Calculated properties

Compound & Symmetry & Case & Functional & Result \\
\hline
Pd2Au2Cu & C2/m & (110) surface, 14.1 Å film & DFT-HSE06 & work function φ 4.88 eV \\
C15 NbCr$_{2}$ & - & Ta$_\text{Cr}$ center, 1 out of 16 & SCAN & mean density of states in a window of roughly ±0.4 eV centred on E$_{F}$ 0.974 states/eV per atom \\